compound; symmetry; method; Fermi-level density of states [per eV per atom]
TaSb2; C2/m; r²SCAN; 0.11